{"compound": "Zr4TiGa", "space_group": "P4/mmm", "method": "r2SCAN", "density [g/cm³]": 6.400, "mean distance to the nearest neighbour [Å]": 2.986, "lattice constant a [Å]": 3.131, "lattice constant c [Å]": 12.77, "mean distance from the Ga site to its 12 nearest neighbours [Å]": 3.002}
{"compound": "Zr4SnC2As", "space_group": "P-6m2", "method": "r2SCAN+SOC", "volume [Å³ per atom]": 17.3}
{"compound": "Mo3AlGa2Sb3", "space_group": "Fmm2", "system": "-0.8% biaxial strain in the (100) plane", "method": "HSE06", "calculated band gap [eV]": 0.00}
{"compound": "Cs3CuF6", "space_group": "P-1", "method": "r2SCAN", "net magnetic moment [μB per atom]": 0.20}